Simulation summary

Crystal	Symmetry	Case	Theory	Remark	Result
orthorhombic PrAsTe (102) surface	Pnma	-	DFT-r2SCAN	may be polar	surface energy γ 0.71 J m-2
CoNbO4	C2/m	-	DFT-HSE06	-	calculated minimum direct band gap 3.36 eV
orthorhombic LiSi2N3	Cmc21	-	DFT-r2SCAN	-	bulk modulus 169 GPa
β-TeO3	-	-	diffusion Monte Carlo on cohesion (with LDA's fixed nodes)	-	E_coh (DMC) 3.24 eV per atom
rhombohedral Mg5O4(OH)2	R-3m	-	DFT-HSE06	-	calculated band gap 6.26 eV
Sr2FeAlO6	Fm-3m	-	r2SCANh	-	atomic volume 10.6 Å3/atom
monoclinic CoO2	C2/m	double counting: fixed, bands: pbesol, kelvin: 600	PBEsol+DMFT at 600 K with a fixed double counting, paramagnetic	-	DMFT gap in the paramagnetic phase 0.0 eV; mass renormalisation factor within DMFT 1.74; γ_DMFT per f.u. 18.1 mJ/(mol K²); largest long-time local moment (z component, paramagnetic DMFT) 0.57 μ_B; largest unscreened (instantaneous) local moment along one axis within DMFT 1.54 μ_B
Zr3V3C	Fd-3m	(111) surface	DFT-r2SCAN	-	surface energy γ 1.81 J m-2